When trigonal CoCl2 (P-3m1, no. 164) is calculated with rVV10, the largest spin moment on one atom is 2.505 μB. In experiments on CoCl2 (rhombohedral, R-3m), the ordered moment is 3.1 μB (for Co, neutron diffraction). When tetragonal Cs3BrI2 (I4/mmm, no. 139) (biaxially strained by -2.25% in the (001) plane, cell otherwise fixed) is calculated with B3LYP, the computed smallest direct gap is 5.423 eV. We ran HSE03 on monoclinic Bi2RuFeO6 (C2/m, no. 12) (under 1.5 GPa pressure) and found that its net moment is 0.60 μB/atom. When orthorhombic Ca3CdO4 (Cmmm, no. 65) (uniaxial strain ε = -1.5% along [100]) is calculated with r²SCAN, the volume is 13.6 Å³/atom. When SnSi2CGe2 (Imm2) is calculated with PBE, the density of states within about 0.2 eV of the Fermi level is 0.220 states/eV per atom. We ran PBE+D3 on L21 AuAgZn2 and found that its density of states within about 0.2 eV of the Fermi level is 0.241 states/eV per atom and its mean Fermi velocity is 14.19 10⁵ m/s. We ran PET-MAD-S 1.6 (machine-learned potential) on TaP (P-6m2) and found that its volume is 15.7 Å³/atom. When monoclinic ZrGeSi4N8 (Pm, no. 6) (under biaxial strain of -1.2% in the (001) plane) is calculated with PBE0@PBE, the computed smallest direct gap is 4.584 eV. When rhombohedral Ti2Si3C3Sn2 (R3m, no. 160) is calculated with LDA, the volume is 14.9 Å³/atom. When rock salt TiN (under biaxial strain of +3% in the (110) plane) is calculated with GFN1-xTB (tight binding) (remark: without LO-TO splitting), the top optical phonon is 276 cm-1. We ran r²SCAN on orthorhombic TaW2 (Fmmm, no. 69) (remark: without LO-TO splitting) and found that its top optical phonon is 195 cm-1. When B2NP (Pmm2) (at 1.5 GPa) is calculated with HSE06, the computed smallest direct gap is 1.548 eV. We ran PBE on trigonal ZnSiBi2 (P3m1, no. 156) (lattice fixed to that of ZnSiSb2) and found that its density of states within about 0.2 eV of the Fermi level is 0.308 states/eV per atom and its mean Fermi velocity is 4.645 10⁵ m/s. We ran MACE-MPA-0 (machine-learned potential) on rhombohedral ordered Mg0.4Cd0.2Zn0.4O (R3m, no. 160) and found that its volume is 13.2 Å³/atom. We ran LDA on monoclinic CoNi2B3 (C2/m, no. 12) (remark: doubtful: it includes the strain energy of another functional's geometry) and found that its energy relative to the Amm2 order is -1.632 meV/atom. We ran PBEsol on monoclinic Ge5Si7 (Cm, no. 8) (under biaxial strain of +1% in the (001) plane) and found that its computed smallest direct gap is 0.537 eV. We ran r²SCAN on B2 InLa and found that its volume is 31.0 Å³/atom. When tetragonal CsPbBr2Cl (P4/mmm, no. 123) (under biaxial strain of -0.8% in the (100) plane) is calculated with r²SCAN, the volume is 39.6 Å³/atom. We ran r2SCAN+rVV10 on Zr2Sn3Se10 (C2/m) and found that its volume is 26.4 Å³/atom. We ran HSE06+SOC on half-Heusler VRuSb (F-43m) and found that its computed band gap is 1.05 eV. We ran PBE on rhombohedral Hg2BiI (R3m, no. 160) and found that its density is 7.161 g/cm³, its mean distance to the nearest neighbour is 2.953 Å, its lattice constant a is 5.015 Å, its lattice constant c is 23.54 Å and its mean distance from the I site to its 4 nearest neighbours is 3.298 Å. We ran revPBE on Li4CuMnO4 (P2/m) and found that its computed band gap is 0.00 eV. When a two-dimensional crystal of BiSbSe3 (isotropic in-plane strain of -1%) is calculated with LDA, the lowest optical phonon at the zone centre (negative if imaginary) is 49.72 cm⁻¹. When orthorhombic TaW4Mo3 (Cmmm, no. 65) is calculated with r²SCAN, the density of states within about 0.2 eV of the Fermi level is 0.414 states/eV per atom. We ran PET-OMat-S+D3(BJ) (machine-learned potential) on rhombohedral ordered AlAs0.5Sb0.5 (R3m, no. 160) (under biaxial strain of +0.8% in the (0001) plane) and found that its volume is 26.2 Å³/atom. When monoclinic WSiC2 (Pm, no. 6) is calculated with PET-OMAD-S (machine-learned potential), the lowest optical phonon at the zone centre (negative if imaginary) is 61.25 cm⁻¹. When trigonal RhCu (P3m1, no. 156) is calculated with PBEsol, the density is 10.92 g/cm³, the mean distance to the nearest neighbour is 2.564 Å, the lattice constant a is 2.633 Å, the lattice constant c is 8.432 Å and the mean distance from the Cu site to its 12 nearest neighbours is 2.599 Å. When trigonal In2AlN3 (P-3m1, no. 164) (under 8 GPa pressure) is calculated with revPBE+D3(BJ), the computed band gap is 1.43 eV. We ran rev-vdW-DF2 on SrSnS3 (R3m) (at 1.5 GPa) and found that its lattice constant a is 4.022 Å, its lattice constant c is 25.14 Å, its density is 4.278 g/cm³, its mean distance to the nearest neighbour is 2.744 Å, its shortest distance from Sr to its first shell of neighbours is 2.807 Å and its longest distance from Sr to its first shell of neighbours is 3.063 Å. We ran PBE on GdCo4B4 (P42/nmc) (+1.2% uniaxial strain along [110]) and found that its density of states within about 0.4 eV of the Fermi level is 0.629 states/eV per atom, its spin polarisation near the Fermi level is -0.65 %, its largest spin moment on one atom is 6.764 μB, its energy relative to the unstrained cell is 1.546 meV/atom and its uniaxial stress, positive in tension is 4.146 GPa. When trigonal AuCuSn2 (P-3m1, no. 164) (uniaxial strain ε = -3% along [0001]) is calculated with PBEsol (remark: doubtful), the energy relative to the unstrained cell is 9.597 meV/atom. We ran r2SCAN+rVV10 on trigonal CaMn2PAs (P3m1, no. 156) (under 4 GPa pressure) and found that its density of states within about 0.2 eV of the Fermi level is 0.085 states/eV per atom and its largest spin moment on one atom is 3.970 μB.